First-principles data

| crystal | space group | system | functional | remark | result |
|---|---|---|---|---|---|
| SiCl<sub>3</sub>CH<sub>3</sub>* → SiCl<sub>2</sub>CH<sub>3</sub>* + Cl* on Ru(0001) | - | - | rev-vdW-DF2 | not checked against measurements | reaction energy relative to isolated adsorbed species, without coadsorbate interactions -2.22 eV |
| Si (elemental silicon) | Fd-3m | interstitial He at the (111) extrinsic stacking fault, charge 0 | PBEsol on rescaled r2SCAN geometries (VASP) | not checked against measurements | segregation energy at the most favorable site in or next to the fault (negative if bound) -0.298 eV |
| a-InGaZnO<sub>4</sub> (cooling rate 3 K/ps) | - | O atom (neighbours Zn at 1.91 Å (which has 4 O), Ga at 1.92 Å (5 O), In at 2.13 Å (6 O)), defect-free, quenched sample 2, 1 eV broadening, energy scale calibrated to ZnO's measured peak | r2SCAN with half a core hole | such values missed their lab check; a learned potential made the glass | O K-edge XANES onset energy at σ = 0.25 Mb 531.96 eV; O K-edge XAS centroid (528–548 eV) 538.63 eV; location of the 1st of 3 maxima in the O K-edge absorption cross-section 534.2 eV; O K-edge absorption peak energy (2nd of 3 peaks) 537.2 eV; hν at O K-edge XAS peak 3 of 3 540.6 eV |
| a-Al<sub>2</sub>O<sub>3</sub> with a surface OH coverage of 7.2 per nm² | - | HfCl4 adsorbed on a full inhibitor layer of aniline (bound by aniline + OH* → C6H6N* + H2O; 4.5 per nm²), 1.11 nm² cell | r2SCAN+rVV10 | not checked against measurements; one patch of a glass that a learned potential made; the slab has a lower form | molecular adsorption energy, E(surface + molecule) − E(surface) − E(molecule) -0.33 eV |
| the aqueous oxidation of the Si-H bond of SiH2F-H by HO2⁻ | - | 3 further explicit waters, etchant at 1 mol/L, multistep oxidation | PBE0-D3(BJ)/SMD//B3LYP-D4 | this method missed its lab check; in ωB97M-V/SMD it lies below a neighboring minimum, so is no barrier from that side | G(TS1) − G(separated reactants) for Si–O formation at 25 °C 25.5 kJ mol⁻¹ |
| the aqueous cleavage of the Si-O bond of Si(CH3)(OH)2-OSiH3 (a cluster model of a low-k organosilicate) by water | - | 3 further explicit waters, in pure water, associative path | ωB97M-V/SMD//B3LYP-D4 | this method missed its lab check; in ωB97M-V/SMD it lies below a neighboring minimum, so is no barrier from that side | G(TS1) − ΣG(isolated reactants) at 25 °C (Si–O bond formation and 2 H transfers) 103.7 kJ mol⁻¹; free energy of the second transition state (Si–O bond breaking and hydrogen transfer) with respect to the isolated reactants at 25 °C 102.2 kJ mol⁻¹ |
| amorphous Ga2O3 | - | Ga atom (bonded to 5 O; 3.79 Å from the defect) at an O vacancy holding two H (charge +2; as one H on metal and a hydroxyl; the missing O was bonded to 4 Ga; nearest metals Ga at 1.8 Å, Ga at 2.1 Å, Ga at 2.2 Å, Ga at 2.4 Å and Ga at 3.3 Å) | HSE06 on r2SCAN geometries | such values missed their lab check; a learned potential made the glass | nuclear quadrupole coupling constant C_Q of ⁷¹Ga 16.8 MHz |
| interstitial O in amorphous Ga-Zn oxide (Ga:Zn = 5:1) | - | at a site where it rests at charge 0 as a peroxide ion, with O bonded to Ga at 1.90 Å, and O bonded to Ga at 1.92 Å, Ga at 2.01 Å | HSE06 | a learned potential made the glass; not checked against measurements, and a related check on crystals missed; one site in one model | transition level (0/2−) above E<sub>v</sub> 1.74 eV |
| gallium zinc oxide (amorphous, 1 Ga per 2 Zn) | - | O atom (bonded to 2 Ga and 2 Zn at 1.85 to 2.08 Å), defect-free, quenched sample 1 | r2SCAN with semicore states | such values missed their lab check; a learned potential made the glass | ¹⁷O quadrupole coupling constant (C_Q) -3.95 MHz |
| C (carbon) | Fd-3m | B<sub>i</sub>, neutral, 1 unpaired electron, 1e20 defects/cm³ | r2SCAN + T-matrix and Boltzmann transport | this method missed its lab check; leaves out scattering by the defect's spin or reorientation | suppression of the phonon thermal conductivity at 300 K 72 %; excess thermal resistivity at 300 K 1.1 m K/kW |
| gaseous ZrH3Cl⁻ | - | doublet, anion of: chlorotrihydridozirconium | ωB97X-D3(BJ) | - | largest hydrogen–zirconium–hydrogen bond angle 118 deg |
| gaseous Hf(CF3)Cl3 | - | name: trichloro(trifluoromethyl)hafnium | ωB97X-D3(BJ) | - | charge on the Hf atom from Hirshfeld population analysis (HPA) 0.69 e; Hirshfeld partial charge of the trifluoromethyl (CF₃) ligand -0.24 e; Hirshfeld partial charge on each chlorine atom -0.15 e |
| 180-degree domain wall lying in (010) in ferroelectric Pca21 Hf<sub>0.625</sub>Zr<sub>0.375</sub>O<sub>2</sub> | - | with the tetragonal pattern reversed and the polar layers in register, which is locally Pbca, one random arrangement of 168 sites | r2SCAN+rVV10 | not checked against measurements | domain-wall energy -34 mJ/m²; mean barrier for the wall to move one step, held flat (with oxygen crossing the cation plane) 245 mJ/m² |
| Li atom dissolved interstitially in amorphous Si<sub>4</sub>O<sub>5</sub>N<sub>2</sub> | - | mean over cells' lowest sites | r2SCAN | not checked against measurements; a learned potential made the glass; charge or spin leaves the guest in some cells | donor level (+/0) above E<sub>v</sub> 2.64 eV |
| HNMe2 adsorbed on TiN(111), with a full layer of O in the places of the next N | - | coverage 1.08 per nm², intact | rev-vdW-DF2 | an idealized termination; a bond of the surface opens | shortest bond from adsorbate N to surface Ti 2.15 Å |
| gaseous Hf(CF3)Cl3⁺ | - | doublet, rearranged, cation of: trichloro(trifluoromethyl)hafnium | ωB97X-D3(BJ) | - | Hf–C distance 2.446 Å; d<sub>min</sub>(Hf–Cl) 2.288 Å |